LaZnSn [P63/mmc] by a learned potential, harmonic, on a structure that the potential relaxed and DFT didn't => lowest Γ-point optical phonon frequency from a machine-learned potential (negative if imaginary) 30 cm⁻¹, MLIP highest zone-center phonon frequency without the non-analytical correction 220 cm⁻¹, minimum phonon frequency over cell-doubling q-points with a machine-learned interatomic potential (negative values denote imaginary frequencies) 24 cm⁻¹, wavenumber of the largest imaginary mode from a machine-learned force field (written as negative, 0 if absent) 0 cm⁻¹, highest phonon frequency from a machine-learned interatomic potential 222 cm⁻¹, mean phonon frequency ⟨ω⟩ (MLIP) 117 cm⁻¹
RbAgCd3Te4 [Cm], element: Rb by PET-MAD, harmonic (on a structure that the potential relaxed and DFT didn't) => lowest Γ-point optical phonon frequency from a machine-learned potential (negative if imaginary) 5 cm⁻¹, MLIP highest zone-center phonon frequency without the non-analytical correction 169 cm⁻¹, minimum phonon frequency over cell-doubling q-points with a machine-learned interatomic potential (negative values denote imaginary frequencies) -10 cm⁻¹, wavenumber of the largest imaginary mode from a machine-learned force field (written as negative, 0 if absent) -10 cm⁻¹, highest phonon frequency from a machine-learned interatomic potential 177 cm⁻¹
Cs$_3$TaS$_4$ [I-43m] by a learned potential, harmonic, on a structure that the potential relaxed and DFT didn't => lowest Γ-point optical phonon frequency from a machine-learned potential (negative if imaginary) 35 cm⁻¹, MLIP highest zone-center phonon frequency without the non-analytical correction 423 cm⁻¹, minimum phonon frequency over cell-doubling q-points with a machine-learned interatomic potential (negative values denote imaginary frequencies) -29 cm⁻¹, wavenumber of the largest imaginary mode from a machine-learned force field (written as negative, 0 if absent) -29 cm⁻¹, highest phonon frequency from a machine-learned interatomic potential 425 cm⁻¹
TaH [I-4m2], element: H by PET-OMat, harmonic (on a structure that the potential relaxed and DFT didn't) => lowest Γ-point optical phonon frequency from a machine-learned potential (negative if imaginary) 1126 cm⁻¹, MLIP highest zone-center phonon frequency without the non-analytical correction 1352 cm⁻¹, minimum phonon frequency over cell-doubling q-points with a machine-learned interatomic potential (negative values denote imaginary frequencies) 102 cm⁻¹, wavenumber of the largest imaginary mode from a machine-learned force field (written as negative, 0 if absent) 0 cm⁻¹, highest phonon frequency from a machine-learned interatomic potential 1436 cm⁻¹, mean phonon frequency ⟨ω⟩ (MLIP) 721 cm⁻¹